Simulation summary

DFT (PBEsol) run on FeRuCrGe (R3m, no. 160), neutral Ru antisite on the Cr site, 32-atom cell, μ_i = μ_i(pure element) finished: ΔE_f = 1.56 eV
DFT (PBEsol) run on CoCu2Al8 (C2/m), (001) surface, 9.9 Å film finished: work function = 4.10 eV
r2SCAN meta-GGA run on bcc vanadium (10-10), 11.1 Å thick finished: N(E) within ~0.2 eV of E_F = 1.621 states/eV per atom
HSE06 hybrid DFT run on Ti₆ZrHfGe₄ (Amm2, no. 38) finished: theoretical band gap = 0.00 eV
HSE06 hybrid DFT run on ordered Cs₀.₈K₀.₂H (11-20) (R-3m, no. 166), 8.6 Å thick finished: E_surf = 0.20 J/m²
HSE06 hybrid DFT run on GaZnTi₆ (P4/mmm, no. 123), neutral Zn antisite on the Ti site (next to 4 Ga and 8 Ti), 32-atom cell, μ_i = μ_i(pure element) (remark: doubtful: it includes the strain energy of another functional's geometry) finished: ΔE_f = 0.17 eV
HSE03 run on Ga₂HfY₂, (100)-oriented film, about 14 Å thick, orientation given in the ordered crystal's axes, with indium in place of the outermost gallium finished: work function = 3.55 eV
rev-vdW-DF2 run on GaIn₂AlSe₂S₂ (Cm, no. 8) finished: harmonic average of the effective mass of holes over crystal directions = 0.406 m_e
DFT (PBEsol) run on Al₅InN₅As (Cm, no. 8) finished: N(E) within ~0.4 eV of E_F = 0.087 states/eV per atom
r2SCAN meta-GGA run on WB₂ (tungsten diboride) (R-3m, no. 166) finished: N(E) within ~0.4 eV of E_F = 0.266 states/eV per atom
r²SCAN+D3(BJ)-ATM run on Cu2SiSe3 (Imm2), (010) surface, 11.5 Å film finished: EA = 4.39 eV
rev-vdW-DF2 run on SnHgBaS₄ (Ama2, no. 40), Cs incorporated on the Ba sublattice, 1 out of 4 (remark: doubtful: it includes the strain energy of another functional's geometry) finished: substitutional energy = 3.64 eV